Compound & Symmetry & Case & Functional & Result \\
\hline
hexagonal Sc$_2$Se & P6$_3$/mmc & - & SOGGA & DOS within ~0.2 eV of E$_F$ 1.764 states/eV per atom \\
tetragonal Pt$_5$Pd$_3$ & P4/mmm & - & DFT-HSE06 & DOS within ~0.2 eV of E$_F$ 1.264 states/eV per atom \\
monoclinic Nb$_2$Mo$_2$S$_3$Se$_5$ & Cm & nanosheet, 2 layers & DFT (LDA) & DOS within ~0.2 eV of E$_F$ 0.380 states/eV per atom \\
tetragonal YMnFeGe$_2$ & I$\bar{4}$m2 & - & r2SCAN+rVV10 & DOS within ~0.2 eV of E$_F$ 0.550 states/eV per atom; spin polarisation of the electronic states near the Fermi level -32.73 %; largest atomic spin magnetic moment 3.515 μ_B \\
Ru4RhAl5 & - & (110) film, about 9 Å thick ({310} on the underlying cubic axes), with Ga for the outermost Al & HSE12s+SOC & DOS within ~0.2 eV of E$_F$ 0.448 states/eV per atom \\
tetragonal Nb$_4$VIr$_5$ & P4/mmm & - & r2SCAN-L & DOS within ~0.2 eV of E$_F$ 0.912 states/eV per atom \\
tetragonal CaY$_8$(110) slab & I4/mmm & 7.5 Å film & BEEF-vdW & DOS within ~0.2 eV of E$_F$ 2.570 states/eV per atom \\
Fe$_2$Co$_3$ & - & film with its surfaces parallel to the (0001) planes, about 8 Å thick ({111} on the underlying cubic axes) & PBEsol+SOC & DOS within ~0.2 eV of E$_F$ 0.909 states/eV per atom; largest atomic spin magnetic moment 2.645 μ_B; magnitude of the largest atomic orbital magnetic moment 0.078 μ_B \\